Computed values

Crystal, Space group, Case, Method, Remark, Energy of formation [eV per atom], observed
CsPbInCl6, P312, -, PBEsol, -, -1.41, -
FeCo4, I4/m, -, PBEsol, -, 0.06, -
Pt5NiGeSi2, "I-4m2, no. 119", -, vdW-DF2, doubtful: it includes the strain energy of another functional's geometry, -0.30, -
ordered K2SiAs1.5P0.5, "Cm, no. 8", -, PBEsol+D3(BJ), -, -0.52, -
Fe7PtNi6, "P4/mmm, no. 123", -, r2SCAN, doubtful: it includes the strain energy of another functional's geometry, -0.10, -
Mg11YCu, C2/m, -, LDA, doubtful: it includes the strain energy of another functional's geometry, -0.02, -
ordered Hf0.75Ti0.25S0.5Se1.5, "C2, no. 5", -, LDA, doubtful: it includes the strain energy of another functional's geometry, -1.34, -
Ti2MoP2, P4/mbm, -, BLYP, -, -0.79, -
ordered In0.5GaSc0.5YN3, "Amm2, no. 38", -, PET-OMat-S (machine-learned potential), -, -0.83, -
Ba5S4Te, I4/m, -, LDA, doubtful: it includes the strain energy of another functional's geometry, -2.25, -
Y4InGaO, "Pm, no. 6", -, SevenNet-l3i5 (machine-learned potential), -, -1.14, -
PdAu2Sn4, "C2/m, no. 12", -, PET-OMat-S (machine-learned potential), -, -0.28, -
BaAg2O2, "I41/amd, no. 141", -, r²SCAN+rVV10, doubtful: it includes the strain energy of another functional's geometry, -1.34, -
CsScCdCl6, "P312, no. 149", -, LDA, doubtful: it includes the strain energy of another functional's geometry, -1.98, -
Ga2Si2O7, "C2/m, no. 12", -, PBEsol, -, -2.41, -
ordered ZnS0.1Te0.9, "Cm, no. 8", -, AM05, doubtful: it includes the strain energy of another functional's geometry, -0.42, -
Ca3Mg6SbP2As3, "P31m, no. 157", -, PBEsol+D3(BJ), doubtful: it includes the strain energy of another functional's geometry, -0.91, -
MgMn2O8, P-3m1, -, rVV10, -, -1.65, -
β-ZrSi, Cmcm, -, HSE06, doubtful: it includes the strain energy of another functional's geometry, -1.03, "ZrSi (B27, Pnma): formation enthalpy -35.3 kcal/mol (298 K)"
TaWReS6, Cm, "sheet, 1 layer", SevenNet-0+D3(BJ) (machine-learned potential), -, -0.80, -
BaSrCuO3, C2/c, -, r2SCAN, -, -2.25, -
Ti10ON, "P-1, no. 2", -, OFR2, doubtful: it includes the strain energy of another functional's geometry, -0.87, -
K4IBrCl2F4, "Amm2, no. 38", -, HSE06, -, -1.90, -
hR24-tungsten triboride, "R-3m, no. 166", -, HSE06, doubtful: it includes the strain energy of another functional's geometry, -0.31, -